TiSi2TaC4 (P3m1) / DFT (r2SCAN) / D(E) averaged from about 0.4 eV below to about 0.4 eV above E_F 0.216 states/eV per atom